DFT results

4H-silicon carbide (space group #186), Ca substitutional on Si, 4H polytype, charge -1, spin 1/2, on the quasi-cubic site of Si, about Cs symmetry, nucleus: Si with 4 C at 1.85 to 1.89 Å, 4.44 Å from the atom with the most spin, mean of 2 alike by HSE06 (remark: rough, as it's sensitive to the k-mesh; the isotropic part lacks core polarization) => ²⁹Si Fermi contact term -2.92 MHz, axial component b of the ²⁹Si hyperfine tensor (A∥ = a + 2b) -2.52 MHz
diamond cubic silicon (space group #227), substitutional Se adjacent to substitutional Pt, charge 0, spin 1, about C3v symmetry, nucleus: Si with 3 Si at 2.34 to 2.36 Å and 1 Se at 2.42 Å, 3.92 Å from the atom with the most spin, mean of 3 alike by PBEsol on HSE06 geometries (remark: the ground state is unsure; a mean over unlike nuclei or directions; not a gapped ground state in this method; sensitive to the k-mesh; rough, as it's sensitive to the k-mesh; the isotropic part lacks core polarization) => ²⁹Si Fermi contact term -7.56 MHz, axial component b of the ²⁹Si hyperfine tensor (A∥ = a + 2b) -4.01 MHz